DFT results

Bi2MnTiO6 (Pm) was studied in r2SCAN+U, where its electrons per atom (filled shells, Ti 3d) equals 1.9, its band centre from the valence band top (filled shells, Ti 3d) equals -3.99 eV, its electrons per atom (filled shells, O 2p) equals 5.0 and its band centre from the valence band top (filled shells, O 2p) equals -3.39 eV.

ScRuGe (Pnma) was studied in r²SCAN, where its electrons per atom (filled shells, Ge 4p) equals 3.0 and its band centre from the Fermi level (filled shells, Ge 4p) equals -3.32 eV.

Within r2SCAN+rVV10, orthorhombic Ac₂NCl₃ (Ibam, orthorhombic) is found to have an electrons per atom (filled shells, Cl 3p) of 5.3 and a band centre from the valence band top (filled shells, Cl 3p) of -3.25 eV.

monoclinic Y₄SiPS₂ (P2/m, monoclinic) was studied in r²SCAN, where its electrons per atom (filled shells, Y 4d) equals 2.0, its electrons per atom (filled shells, Si 3p) equals 3.2, its band centre from the Fermi level (filled shells, Si 3p) equals -1.81 eV, its electrons per atom (filled shells, P 3p) equals 4.0, its band centre from the Fermi level (filled shells, P 3p) equals -3.15 eV and its electrons per atom (filled shells, S 3p) equals 4.7.

tetragonal PdRh₉Mo₂ (P4/mmm, tetragonal) was studied in r²SCAN, where its electrons per atom (filled shells, Mo 4d) equals 5.0, its band centre from the Fermi level (filled shells, Mo 4d) equals -3.40 eV, its electrons per atom (filled shells, Rh 4d) equals 8.1, its band centre from the Fermi level (filled shells, Rh 4d) equals -3.10 eV, its electrons per atom (filled shells, Pd 4d) equals 9.2 and its band centre from the Fermi level (filled shells, Pd 4d) equals -3.07 eV.

Within r²SCAN, monoclinic PbTl₃Fr₂ (C2/c, monoclinic) is found to have an electrons per atom (filled shells, Pb 6p) of 2.6 and a band centre from the Fermi level (filled shells, Pb 6p) of -1.78 eV.

Within r2SCAN+rVV10, rhombohedral UCdCa₂S₆ (R3, rhombohedral) is found to have an electrons per atom (filled shells, Cd 4d) of 10, a band centre from the valence band top (filled shells, Cd 4d) of -7.40 eV, an electrons per atom (filled shells, U 6d) of 2.9, an electrons per atom (filled shells, U 5f) of 2.8, a band centre from the valence band top (filled shells, U 5f) of -0.93 eV and an electrons per atom (filled shells, S 3p) of 4.8.

Within r²SCAN, orthorhombic Cr₄HfSc (F222, orthorhombic) is found to have an electrons per atom (filled shells, Sc 3d) of 1.8, a band centre from the Fermi level (filled shells, Sc 3d) of -1.46 eV, an electrons per atom (filled shells, Hf 5d) of 3.1, a band centre from the Fermi level (filled shells, Hf 5d) of -1.64 eV, an electrons per atom (filled shells, Cr 3d) of 5.0 and a band centre from the Fermi level (filled shells, Cr 3d) of -1.94 eV.

Within r2SCAN+U+rVV10, monoclinic VCdKCl₆ (Cc, monoclinic) is found to have an electrons per atom (filled shells, Cl 3p) of 5.6 and a band centre from the valence band top (filled shells, Cl 3p) of -2.18 eV.

CsRuH2F8 (C2/m) was studied in r²SCAN, where its electrons per atom (filled shells, F 2p) equals 5.5 and its band centre from the valence band top (filled shells, F 2p) equals -2.95 eV.

rhombohedral AlIn₂Pd₄Y (R3̄m, rhombohedral) was studied in r²SCAN, where its electrons per atom (filled shells, Y 4d) equals 2.0, its band centre from the Fermi level (filled shells, Y 4d) equals -2.90 eV, its electrons per atom (filled shells, Pd 4d) equals 9.3, its band centre from the Fermi level (filled shells, Pd 4d) equals -3.48 eV, its electrons per atom (filled shells, In 5s) equals 1.1 and its band centre from the Fermi level (filled shells, In 5s) equals -6.41 eV.

Within r²SCAN, Ba3PtAu (Cmmm) is found to have an electrons per atom (filled shells, Ba 5p) of 6.0, a band centre from the Fermi level (filled shells, Ba 5p) of -14.26 eV, an electrons per atom (filled shells, Pt 5d) of 9.5, a band centre from the Fermi level (filled shells, Pt 5d) of -3.03 eV, an electrons per atom (filled shells, Au 5d) of 9.9 and a band centre from the Fermi level (filled shells, Au 5d) of -4.42 eV.